First-principles data

## orthorhombic Sb2Se3 (diantimony triselenide) (Pnma, #62), 2D form, 1 layer
RPBE+D3 results
remark: doubtful
directional harmonic mean hole mass ⟨1/m_h*⟩⁻¹: 0.655 m_e